The Pd interstitial (Pd<sub>i</sub>) in monoclinic ZrO<sub>2</sub> in P2<sub>1</sub>/c (μ<sub>i</sub> = μ<sub>i</sub>(pure element) for every species) was studied in rev-vdW-DF2 with HSE06 band edges (remark: a lower state may be missing; not checked against measurements), where its defect formation energy E^f for a mid-gap Fermi level equals 3.22 eV and its favoured charge state with the Fermi energy at the middle of the band gap equals 2 e.
Within HSE06 hybrid DFT, P at the Se position (P<sub>Se</sub>) in α-As<sub>2</sub>Se<sub>3</sub> (occupying the 4e lattice site, which has 2 arsenic nearest neighbours at 2.41 Å on average, with atoms exchanged with the pure elemental phases) (remark: not checked against measurements) is found to have a defect formation energy E^f for a mid-gap Fermi level of 1.29 eV, a favoured charge state with the Fermi energy at the middle of the band gap of -1 e, a defect formation energy ΔH<sub>D</sub>,q (q = +1, E<sub>F</sub> = E<sub>V</sub>) of 0.35 eV and a defect formation energy ΔH<sub>D</sub>,q (q = -1, E<sub>F</sub> = E<sub>V</sub>) of 2.32 eV.
As at the S position (As<sub>S</sub>) in tungstenite (WS<sub>2</sub>) in P6<sub>3</sub>/mmc (μ<sub>i</sub> = μ<sub>i</sub>(pure element) for every species) was studied in rev-vdW-DF2 with HSE06 band edges (remark: not checked against measurements), where its defect formation energy E^f for a mid-gap Fermi level equals 1.40 eV and its favoured charge state with the Fermi energy at the middle of the band gap equals -1 e.
N on Te's site in alpha-GeTe in R3m (with the pure elements as reservoirs) was studied in r2SCAN+rVV10 with HSE06 band edges (remark: not checked against measurements), where its defect formation energy E^f for a mid-gap Fermi level equals 1.26 eV and its favoured charge state with the Fermi energy at the middle of the band gap equals -1 e.
Within r2SCAN+rVV10 with HSE06 band edges, Zn on As's site in alpha-As2Te3 in C2/m (on the 4i site with 6 Te neighbours at a mean 2.88 Å, with the pure elements as reservoirs) (remark: not checked against measurements) is found to have a defect formation energy E^f for a mid-gap Fermi level of -0.38 eV and a favoured charge state with the Fermi energy at the middle of the band gap of -1 e.
S on O's site in bixbyite In2O3 in Ia-3 (with the pure elements as reservoirs) was studied in HSE06 hybrid DFT (remark: not checked against measurements), where its defect formation energy E^f for a mid-gap Fermi level equals 2.62 eV, its favoured charge state with the Fermi energy at the middle of the band gap equals 2 e, its defect formation energy ΔH<sub>D</sub>,q (q = +4, E<sub>F</sub> = E<sub>V</sub>) equals -2.29 eV, its defect formation energy ΔH<sub>D</sub>,q (q = +2, E<sub>F</sub> = E<sub>V</sub>) equals 0.02 eV and its defect formation energy ΔH<sub>D</sub>,q (q = 0, E<sub>F</sub> = E<sub>V</sub>) equals 3.10 eV.
Within rev-vdW-DF2 with HSE06 band edges, Cd at the In position (Cd<sub>In</sub>) in ZnInGaO<sub>4</sub> in R3m (μ<sub>i</sub> = μ<sub>i</sub>(pure element) for every species) (remark: not checked against measurements) is found to have a defect formation energy E^f for a mid-gap Fermi level of 2.61 eV and a favoured charge state with the Fermi energy at the middle of the band gap of -1 e.
La on Ta's site in ferroelectric LiTaO3 in R3c (with the pure elements as reservoirs) was studied in HSE06 hybrid DFT (remark: a hybrid suits this metal reservoir poorly; not checked against measurements), where its defect formation energy E^f for a mid-gap Fermi level equals 2.88 eV, its favoured charge state with the Fermi energy at the middle of the band gap equals -2 e, its defect formation energy ΔH<sub>D</sub>,q (q = +4, E<sub>F</sub> = E<sub>V</sub>) equals -0.13 eV, its defect formation energy ΔH<sub>D</sub>,q (q = +2, E<sub>F</sub> = E<sub>V</sub>) equals 2.37 eV and its defect formation energy ΔH<sub>D</sub>,q (q = -2, E<sub>F</sub> = E<sub>V</sub>) equals 8.37 eV.
Interstitial Al in WO3 in P21/c (with the pure elements as reservoirs) was studied in r2SCAN with HSE06 band edges (remark: a lower state may be missing; not checked against measurements), where its defect formation energy E^f for a mid-gap Fermi level equals -6.86 eV and its favoured charge state with the Fermi energy at the middle of the band gap equals 3 e.
P on C's site in 4H-SiC in P63mc (on the 2a site with 4 Si neighbours at a mean 1.89 Å, with the pure elements as reservoirs) was studied in r2SCAN with HSE06 band edges (remark: not converged with the cell's size; not checked against measurements), where its defect formation energy E^f for a mid-gap Fermi level equals 1.77 eV and its favoured charge state with the Fermi energy at the middle of the band gap equals 1 e.
Y on Al's site in CuAu-ordered GaAlAs2 in P-4m2 (an ordered alloy, with the pure elements as reservoirs) was studied in HSE06 hybrid DFT (remark: a hybrid suits this metal reservoir poorly; not checked against measurements), where its defect formation energy E^f for a mid-gap Fermi level equals -0.07 eV, its favoured charge state with the Fermi energy at the middle of the band gap equals 0.00 e and its defect formation energy ΔH<sub>D</sub>,q (q = 0, E<sub>F</sub> = E<sub>V</sub>) equals -0.07 eV.
The Mg interstitial (Mg<sub>i</sub>) in β-Ga<sub>2</sub>O<sub>3</sub> (μ<sub>i</sub> = μ<sub>i</sub>(pure element) for every species) was studied in rev-vdW-DF2 with HSE06 band edges (remark: a lower state may be missing; not checked against measurements), where its defect formation energy E^f for a mid-gap Fermi level equals -1.80 eV and its favoured charge state with the Fermi energy at the middle of the band gap equals 2 e.
Within HSE06 hybrid DFT, C at the Be position (C<sub>Be</sub>) in wurtzite BeO in P6<sub>3</sub>mc (μ<sub>i</sub> = μ<sub>i</sub>(pure element) for every species) (remark: not checked against measurements) is found to have a defect formation energy E^f for a mid-gap Fermi level of 9.78 eV, a favoured charge state with the Fermi energy at the middle of the band gap of 2 e, a defect formation energy ΔH<sub>D</sub>,q (q = +2, E<sub>F</sub> = E<sub>V</sub>) of 0.21 eV, a defect formation energy ΔH<sub>D</sub>,q (q = 0, E<sub>F</sub> = E<sub>V</sub>) of 10.17 eV, a defect formation energy ΔH<sub>D</sub>,q (q = -2, E<sub>F</sub> = E<sub>V</sub>) of 21.92 eV and a defect formation energy ΔH<sub>D</sub>,q (q = -3, E<sub>F</sub> = E<sub>V</sub>) of 29.05 eV.
Sn at the Ga position (Sn<sub>Ga</sub>) in ordered Ga<sub>0.125</sub>Al<sub>0.875</sub>N in Cm (ordered alloy, chemical potentials referenced to the elemental phases) was studied in r2SCAN with HSE06 band edges (remark: not checked against measurements), where its defect formation energy E^f for a mid-gap Fermi level equals 2.21 eV and its favoured charge state with the Fermi energy at the middle of the band gap equals 1 e.
H at the O position (H<sub>O</sub>) in hexagonal La<sub>2</sub>O<sub>3</sub> (1a site coordinated by 6 La and 6 O, average neighbour distance 2.94 Å, with elemental reservoirs) was studied in HSE06 hybrid DFT (remark: a lower state may be missing; not checked against measurements), where its defect formation energy E^f for a mid-gap Fermi level equals 3.36 eV, its favoured charge state with the Fermi energy at the middle of the band gap equals 1 e and its defect formation energy ΔH<sub>D</sub>,q (q = +1, E<sub>F</sub> = E<sub>V</sub>) equals 0.72 eV.
Within r2SCAN+rVV10 with HSE06 band edges, the P interstitial (P<sub>i</sub>) in h-BN in P6<sub>3</sub>/mmc (μ<sub>i</sub> = μ<sub>i</sub>(pure element) for every species) (remark: a lower state may be missing; not checked against measurements) is found to have a defect formation energy E^f for a mid-gap Fermi level of 5.53 eV and a favoured charge state with the Fermi energy at the middle of the band gap of 0.00 e.